DFT results

[r²SCAN with HSE06's shift] non-crystalline Si0.9Mg0.1O1.051N0.566 (remark: a learned potential made the glass): calculated E_Tauc = 5.36 eV, refractive index at 633 nm = 1.669